Simulation summary

r²SCAN run on AlPtSi (F-43m), (110) surface finished: E_surf = 1.53 J m-2
r2SCAN+rVV10 run on K3SbSe3 (P213), (111) surface finished: E_surf = 0.37 J m-2
r²SCAN run on (NH4)6Rb3Mg7Ru2F27 (R-3), (01-12) surface finished: E_surf = 0.74 J m-2
r²SCAN run on Ba3Cu2F3NaSe3 (Pmmn), (302) surface finished: E_surf = 0.43 J m-2
r²SCAN run on CuGe2Zr (P4/nmm), (102) surface finished: E_surf = 1.49 J m-2
r²SCAN run on CoFeSi2 (P2_1), (110) surface finished: E_surf = 2.23 J m-2
r²SCAN run on MgZn4O5 (Pna21), (110) surface finished: E_surf = 1.20 J m-2
r²SCAN run on GeZr (P2_13), (100) surface finished: E_surf = 0.64 J m-2
r2SCAN+rVV10 run on β-NaFeO2-type MgN2Si, (210) surface (remark: may be polar) finished: E_surf = 2.52 J m-2
r2SCAN+rVV10 run on B6ErHoTa (P6mm), (11-26) surface finished: E_surf = 2.85 J m-2
r²SCAN run on WFeSi (Pnma), (112) surface finished: E_surf = 2.09 J m-2
r²SCAN run on Au4Sn4Th3 (I-42m), (001) surface (remark: may be polar) finished: E_surf = 0.94 J m-2
r²SCAN run on B4BiO12Sc2Y (P-1), (-211) surface finished: E_surf = 0.78 J m-2
r²SCAN run on spinel Y2CdS4 (Fd-3m), (100) surface (remark: may be polar) finished: E_surf = 0.78 J m-2
r²SCAN run on LuO2Sc (R-3m), (02-21) surface finished: E_surf = 1.27 J m-2
r²SCAN run on AgIrO8S2 (C2/m), (001) surface (remark: may be polar) finished: E_surf = 0.85 J m-2